Calculated properties

r2SCAN+U run on O2-lithium cobalt oxide finished: quadrupole coupling of ⁷Li = 0.025 MHz
HSE06 run on KAuPo2 (P4/mbm) finished: band gap by HSE06 = 0.74 eV